| crystal | space group | system | method | remark | energy relative to the C2/m order [meV/atom] |
|---|---|---|---|---|---|
| Na2CaZrO4 (sodium calcium zirconium oxide) | P-1 | - | PBE | doubtful: it includes the strain energy of another functional's geometry | -12.38 |
| Hf2CN | C2/m | ordered R-3m structure | PW91 | doubtful: it includes the strain energy of another functional's geometry | -7.513 |
| Pb3Se2Te | C2/m | ordered Immm structure | HSE06 | doubtful: it includes the strain energy of another functional's geometry | 5.665 |
| ordered Zr0.5Ti0.5N | Cm | - | PET-OMat-S (machine-learned potential) | - | 3.415 |
| ordered Na0.5Li0.5YS2 | P1 | ordered Cm structure | r2SCAN | - | 22.42 |
| LuAg2GaO4 | P-1 | P-1 order | PBEsol0 | doubtful: it includes the strain energy of another functional's geometry | -14.72 |
| YSc2In2N5 | P-1 | - | PBE0+D3(BJ)-ATM | doubtful: it includes the strain energy of another functional's geometry | 9.895 |
| ordered Hf0.5Zr0.5N | Pmmn | - | PET-MAD-S 1.6 (machine-learned potential) | - | -2.228 |
| intermetallic SnIn | Fd-3m | - | r2SCAN | doubtful: it includes the strain energy of another functional's geometry | 0.213 |
| ordered Mg0.5Zn0.5O | C2/c | - | LDA | - | -0.051 |
| YScN2 | P2/m | - | LDA | doubtful: it includes the strain energy of another functional's geometry | 27.68 |
| Pb2SSe | C2/m | - | PBEsol0 | doubtful: it includes the strain energy of another functional's geometry | -2.042 |